DFT results

With SG4, we obtain for AuH3Sr [R3m] (remark: doubtful: the gap is so narrow that the bands may be inverted) a mean electron effective mass of 0.26 electron masses. Calculations on K6Cd3O [C2/m] with HSE yield a calculated band gap of 0.00 eV. Calculations on M'-LuO4Ta (+2.4% equibiaxial strain in (100)) with DD-RSH-CAM yield a calculated smallest direct gap of 7.316 eV. With PET-OMAD-S (machine-learned potential), we obtain for AgAl2CuS4 [I-42m] a volume of 19.3 Å³ per atom. Calculations on MgZrPdCu [F-43m] with r²SCAN yield a volume of 16.8 Å³ per atom. With HSE, we obtain for AlBi3Ga3N [Pmm2] a volume of 23.9 Å³ per atom. With PET-OMAD-S (machine-learned potential), we obtain for CaLiSb [I4/mmm] a volume of 25.2 Å³ per atom. With HSE, we obtain for Ca2LuO6W [C2/m] a formation energy of -2.85 eV per atom.